DFT results

Task: estimate the DFT-PBEsol result for a 2D slab of CrGeTe3.
Answer: electron affinity 4.58 eV

Q: What does DFT-PBE give for CdMg3S8Zn4 in Pm?
A: The lattice constant a is 6.852 Å, the lattice constant b is 3.957 Å, the lattice constant c is 12.96 Å and the β of the conventional cell is 90.22 °.